Calculated properties

With r²SCAN+rVV10, we obtain for substitutional O on the N site at the 180° domain wall lying in the (21-30) plane of wurtzite AlN (+4% biaxial basal-plane strain, IDB* whose step shifts kinks spaced 2½ cells apart, defect in charge state +1, 83 Å² of boundary per defect) a shortest O bond length at the most stable site at the domain wall of 1.98 Å, an O Bader charge at the energetically favored wall site of -1.79 e, a d_min(O) in the preferred domain of 1.95 Å and a Bader charge on O in the energetically favoured domain of -1.79 e.

Calculations on the reaction Br* + H* → HBr(g) (recombinative desorption) at two bonded surface atoms (Ge-Br and Sn-H) on otherwise H-terminated Ge(110) (lateral cell area of 1.36 nm²) with transition-state theory on HSE06-D3(BJ)//r²SCAN+rVV10 with a CCSD(T) cluster correction (remark: r2SCAN+rVV10 missed its lab check on barriers; the products lie above the transition state) yield a log10 of the rate coefficient for crossing the barrier, in s⁻¹, at 300 °C of -3.3, a log10 of the rate coefficient for crossing the barrier, in s⁻¹, at 400 °C of -0.9 and a log10 of the rate coefficient for crossing the barrier, in s⁻¹, at 500 °C of 0.9.

With HSE06 on r²SCAN+rVV10 geometries, we obtain for layered hexagonal (held flat) Al0.67Sc0.33N with Be on 8.33% of the cation sites and O on 8.33% of the anion sites (stress-free, one quasi-random Al28Sc16Be4N44O4 cell) (remark: not checked against measurements) an energy referenced to the wurtzite polymorph of 92.8 meV per formula unit.

Calculations on an isolated pair of neutral O and Ag atoms (lowest electronic state found, classical scattering by the repulsive part of the potential, by centre-of-mass energy) with scalar-relativistic MP2 (remark: not checked against measurements) yield a cross section for momentum transfer at an energy of 100 eV of 2.75 Å², a cross section for momentum transfer at an energy of 300 eV of 1.64 Å², a cross section for momentum transfer at an energy of 1000 eV of 0.841 Å² and a cross section for momentum transfer at an energy of 3000 eV of 0.385 Å².